Relaxed structures from a DFT study of the reaction CH3CH2OH* → CH3CH2O* + H* on Ir(111) precovered with 7.8 CO per nm²

They can include metastable forms and reference structures, such as a clean host or a free molecule. Learned potentials proposed many of the starting structures, and made any amorphous part.

A slab (C8Ir96O8), relaxed in rev-vdW-DF2 with the first 64 atoms held:
112
Lattice="10.9144 0 0 -5.4572 9.4522 0 0 0 30" pbc="T T F"
Ir 1.364 0.788 6
Ir 4.093 0.788 6
Ir 6.822 0.788 6
Ir 9.55 0.788 6
Ir 0 3.151 6
Ir 2.729 3.151 6
Ir 5.457 3.151 6
Ir 8.186 3.151 6
Ir -1.364 5.514 6
Ir 1.364 5.514 6
Ir 4.093 5.514 6
Ir 6.822 5.514 6
Ir -2.729 7.877 6
Ir 0 7.877 6
Ir 2.729 7.877 6
Ir 5.457 7.877 6
Ir 0 0 8.228
Ir 2.729 0 8.228
Ir 5.457 0 8.228
Ir 8.186 0 8.228
Ir -1.364 2.363 8.228
Ir 1.364 2.363 8.228
Ir 4.093 2.363 8.228
Ir 6.822 2.363 8.228
Ir -2.729 4.726 8.228
Ir 0 4.726 8.228
Ir 2.729 4.726 8.228
Ir 5.457 4.726 8.228
Ir -4.093 7.089 8.228
Ir -1.364 7.089 8.228
Ir 1.364 7.089 8.228
Ir 4.093 7.089 8.228
Ir 0 1.575 10.456
Ir 2.729 1.575 10.456
Ir 5.457 1.575 10.456
Ir 8.186 1.575 10.456
Ir -1.364 3.938 10.456
Ir 1.364 3.938 10.456
Ir 4.093 3.938 10.456
Ir 6.822 3.938 10.456
Ir -2.729 6.301 10.456
Ir 0 6.301 10.456
Ir 2.729 6.301 10.456
Ir 5.457 6.301 10.456
Ir -4.093 8.665 10.456
Ir -1.364 8.665 10.456
Ir 1.364 8.665 10.456
Ir 4.093 8.665 10.456
Ir 1.364 0.788 12.684
Ir 4.093 0.788 12.684
Ir 6.822 0.788 12.684
Ir 9.55 0.788 12.684
Ir 0 3.151 12.684
Ir 2.729 3.151 12.684
Ir 5.457 3.151 12.684
Ir 8.186 3.151 12.684
Ir -1.364 5.514 12.684
Ir 1.364 5.514 12.684
Ir 4.093 5.514 12.684
Ir 6.822 5.514 12.684
Ir -2.729 7.877 12.684
Ir 0 7.877 12.684
Ir 2.729 7.877 12.684
Ir 5.457 7.877 12.684
Ir 5.443 0.014 14.913
Ir 1.374 2.34 14.886
Ir 4.098 2.338 14.912
Ir -1.353 2.361 14.887
Ir 6.821 2.366 14.887
Ir -2.717 4.735 14.911
Ir -0.023 4.721 14.896
Ir 2.739 4.721 14.873
Ir 5.476 4.736 14.891
Ir -1.383 7.093 14.913
Ir 1.358 7.094 14.88
Ir 4.119 7.106 14.912
Ir 2.733 9.45 14.883
Ir 5.466 9.43 14.912
Ir -4.094 7.093 14.951
Ir -2.714 9.447 14.956
Ir 0.003 1.573 17.031
Ir 8.199 1.58 17.026
Ir 6.833 3.921 17.035
Ir 1.388 3.963 17.041
Ir 4.081 3.951 17.028
Ir 0.046 6.283 17.045
Ir 2.704 6.281 17.037
Ir 1.38 8.637 17.038
Ir -4.103 8.679 17.247
Ir 2.718 1.632 17.302
Ir 5.514 1.604 17.285
Ir -1.319 3.892 17.297
Ir 5.421 6.249 17.296
Ir -2.705 6.258 17.27
Ir -1.307 8.645 17.265
Ir 4.041 8.681 17.3
C 5.81 1.827 19.099
C 2.67 1.952 19.122
C -1.141 3.58 19.111
C 5.18 5.999 19.113
C -2.694 6.1 19.11
C -1.05 8.592 19.097
C -4.171 8.752 19.094
C 3.723 8.837 19.114
O 6.015 1.987 20.225
O -1.007 3.354 20.237
O 5.011 5.838 20.245
O -0.882 8.567 20.24
O -4.213 8.791 20.248
O 3.499 8.938 20.244
O 2.651 2.168 20.258
O -2.701 5.991 20.261
